Computed values

InGaZnO<sub>4</sub> (amorphous, low density, 5.24 g/cm³), O atom (bonded to 1 In, 1 Ga and 1 Zn at 1.83 to 2.07 Å), defect-free, melt-quenched sample 7 | LAK on r2SCAN geometries (remark: such values missed their lab check; a learned potential made the glass) | quadrupole coupling C_Q of ¹⁷O: 5.41 MHz
nitrogen at the Σ3 (112)[1-10] symmetric tilt grain boundary in fcc copper, best interstitial site found, one segregated atom per 0.63 nm² of boundary plane | r2SCAN meta-GGA (remark: this method missed its lab check) | segregation energy from an interstitial site in bulk Cu (negative if bound): -0.39 eV
adsorbed SiH<sub>2</sub> on amorphous SiO<sub>2</sub> at an OH coverage of 4.1 groups per nm², adsorbed as the whole molecule, 0.69 per square nanometre | r2SCAN+rVV10 (remark: one small patch, and a learned potential made the glass; the surface is metastable, as it has a lower form; at best metastable, as a reacted form is lower in r2SCAN+rVV10) | net Bader charge on the adsorbate: 0.13 e | vacuum level shift on adsorption: 0.31 eV
substitutional Ru at a site 2.3 Å below the Pt(111) surface | r2SCAN+rVV10 on rescaled rev-vdW-DF2 geometries (remark: the same calculation in rev-vdW-DF2 missed its lab check on pure metals) | substitution energy (Ru taken from solid Ru, Pt returned to solid Pt): 0.00 eV | segregation energy (from the like site 4.6 Å deep, negative if this site is favored): 0.00 eV
cyclopentadienyl on TiN(100) with mixed N–Ti termination, simulation cell of 1.34 nm² in the surface plane | rev-vdW-DF2 | work function (3.0 per nm²): 4.40 eV | mean Bader charge per adsorbate (3.0 per nm²): -0.54 e | work function (3.7 per nm²): 4.62 eV | mean Bader charge per adsorbate (3.7 per nm²): -0.51 e | work function (4.5 per nm²): 4.89 eV | mean Bader charge per adsorbate (4.5 per nm²): -0.47 e
zirconium trialuminide in Pm-3m, aluminum antisite on the zirconium site | r2SCAN meta-GGA | relaxation volume (216-site supercell): -1.3 Å³ | distance from the defect atom to the nearest Al atom: 2.82 Å | Bader charge of the Al defect atom: 0.13 e
clean Ti(0001) slab, etch step NF3(g) → 3 F (each on 3 Ti) + N (on 3 Ti) (NF3 breaking its N-F bond), lateral cell area of 1.19 nm² | rev-vdW-DF2//r2SCAN+rVV10 (remark: not checked against measurements; its electronic state is in doubt; r2SCAN+rVV10's magnetism here may be an artefact) | adsorption energy before reaction (negative if bound): -0.32 eV | reaction energy (from the separated reactants to the product): -17.28 eV
gaseous Mo(dmae)2, name: bis(2-dimethylaminoethoxo)molybdenum | PBE0-D3(BJ)//ωB97X-D3(BJ) (remark: the singlet is spin-contaminated, so the true gap may differ much; a ground state's spin is unsure) | electronic energy of the singlet relative to the quintet: 0.69 eV
gas-phase dissociative ionization e⁻ + EtNH2 → NH2CH2CH2 + H⁺ + 2 e⁻, parent molecule: ethylamine | B2GP-PLYP-D3(BJ)//ωB97X-D3(BJ) (remark: this method's mean absolute error is over its lab check's limit) | thermochemical threshold energy at 0 K: 17.79 eV
Ru(0001) (clean surface), TiCl4 adsorbed, lateral cell area: 1.01 nm² | optB88-vdW//r2SCAN+rVV10 (remark: not checked against measurements) | molecular adsorption energy (negative if bound): -2.89 eV
a 5-layer stack of GaS in AbbA CaaC AbbA CaaC AbbA stacking, sites lettered from the bottom, anions in capitals | DFT-LDA (remark: not checked against measurements) | valence band maximum relative to the vacuum above: -5.760 eV | conduction band minimum relative to the vacuum above: -4.203 eV
B1 zirconium mononitride, oxygen interstitial defect, at the global minimum of its migration energy profile | DFT (PBEsol) (remark: not checked against measurements) | relaxation volume: 10.6 Å³
an O vacancy in a stack of monoclinic ZrO2(010) between TiN(001) electrodes, 2.0 Å from the electrode's outer plane at interface 1, at a site bonded to 1 Ti + 2 Zr, 9.2×10¹³ per cm² | HSE06 hybrid DFT (remark: one site in one model; not checked against measurements) | formation energy at the electrode's Fermi level (against O2 molecules): 5.93 eV | scavenging energy to move this site's O into the electrode (negative if favourable) (in a vacancy of N that the electrode already has): 1.95 eV | energy to move this site's O to the nearer interface (negative if favourable): 0.59 eV
hydroxylated m-ZrO<sub>2</sub>(-111) surface (4.5 bridging OH/nm²), reaction Zr(NMe2)4 → Zr(NMe2)3* + NMe2* (Zr(NMe2)4 = tetrakis(dimethylamido)zirconium) at a full inhibitor layer of acetic acid (bound by AcOH + OH* → C2H3O2* + H2O; 4.5 per nm²), less one molecule per cell,, lateral cell area: 1.33 nm² | r2SCAN+rVV10 (remark: not checked against measurements; from a constrained structure, not a true saddle) | transition-state energy (relative to the separated reactants): -0.23 eV | activation barrier (from the adsorbed state): 0.89 eV | shift of the transition-state energy by the inhibitor (inhibited less uninhibited surface, each at its best site): 1.41 eV
the gas-phase dissociation Sn(NEtMe)⁺ → Sn + NEtMe⁺ (rearranged) | ωB97M-V//ωB97X-D3(BJ) (remark: not checked against measurements; an atom's spin-orbit lowering may be too small) | dissociation energy at 0 K: 1.52 eV
the reaction CHCO* → CHC* + O* on Mo(111) | RPBE//rev-vdW-DF2 | activation barrier from the adsorbed reactant: 0.72 eV
In<sub>3</sub>AlAs<sub>4</sub> in P-43m, titanium on the indium site, ordered alloy, chemical potentials referenced to the elemental phases | rev-vdW-DF2 with HSE06 band edges (remark: not checked against measurements) | formation energy with Fermi level in mid gap: -0.17 eV | most stable charge with Fermi level in mid gap: 1 e
amorphous multicomponent oxide with In, Ga and Zn cations in a mole ratio of 1:3:6, O atom (bonded to 1 Ga and 2 Zn; 3.78 Å from the defect) at interstitial H (charge -1; as a hydroxyl; nearest metals Zn at 2.4 Å, Ga at 2.4 Å, Zn at 2.6 Å, Ga at 2.9 Å and Zn at 3.2 Å) | r2SCAN meta-GGA (remark: not checked against measurements; a learned potential made the glass; it may ionize in a larger cell; metals trap two of the electrons, and in HSE06 such forms are almost never as stable as charge +1; without the cell's charged background, about 0.2 eV higher per unit of positive charge; with the core hole its sign may differ) | initial-state O 1s binding-energy shift (relative to its element's mean in the defect-free film): -0.35 eV | initial-state O 1s binding-energy shift (relative to the same atom without the defect): -0.56 eV
gas-phase EI fragmentation Ge<sub>2</sub>H<sub>6</sub> + e⁻ → [GeH<sub>3</sub>]⁺ + GeH<sub>3</sub> + 2e⁻ | B2GP-PLYP-D3(BJ)//ωB97X-D3(BJ) (remark: not checked against measurements) | thermochemical threshold energy at 0 K: 10.91 eV
germanium in Fd-3m, perfect 60° dislocation, Burgers vector 1/2⟨110⟩, line along ⟨110⟩, glide plane (111), core structure: glide set, with a 5/7 ring and a single period, dipole array with cores 20 Å apart | dielectric-dependent r2SCAN hybrid on r2SCAN geometries (remark: the same calculation in r2SCAN missed its lab check; the cell has little or no gap, so it may not be converged; depends a little on where the elastic correction puts the line; the structures' cores lie at unlike spacings) | core energy above that of the lowest structure in r2SCAN: 0.093 eV/Å
gas-phase dissociative electron attachment e⁻ + SiCl3(NEtMe) → SiCl3 + NEtMe⁻ | PBE0-D3(BJ)//ωB97X-D3(BJ) (remark: not checked against measurements) | thermochemical threshold energy at 0 K: 3.43 eV
FeSi-type ruthenium monosilicide in P2<sub>1</sub>3, chlorine on the silicon site, Δμ<sub>i</sub> = 0 for all elements, relative to the elemental phases | HSE06 hybrid DFT (remark: an unsure finite-size correction; not checked against measurements) | formation energy with Fermi level in mid gap: 4.87 eV | most stable charge with Fermi level in mid gap: 1 e | formation energy with Fermi level at valence band top (charge +1): 4.50 eV | formation energy with Fermi level at valence band top (charge 0): 4.96 eV
the gas-phase dissociative ionization e⁻ + InClI → InCl + I⁺ + 2 e⁻ | r2SCAN-D4//ωB97X-D3(BJ) (remark: not checked against measurements) | thermochemical threshold energy at 0 K: 11.42 eV
the reaction Al(CH3)3Cl* → Al(CH3)2Cl* + CH3* on Al-terminated Al3Ti(110) | harmonic transition-state theory on optB88-vdW//rev-vdW-DF2 (remark: the same calculation in rev-vdW-DF2 missed its lab check on barriers) | log10 of the forward rate constant in s⁻¹ (200 °C): 8.4 | log10 of the forward rate constant in s⁻¹ (300 °C): 9.0 | log10 of the forward rate constant in s⁻¹ (400 °C): 9.4